First-principles data

Formula & Theory & Remark & Mean Born charge of As [e] & Mean Born charge of Se [e] \\
\hline
a-As$_{49}$Se$_{51}$ (at.%) & r²SCAN+rVV10 & a learned potential made the glass & 1.27 & -1.22 \\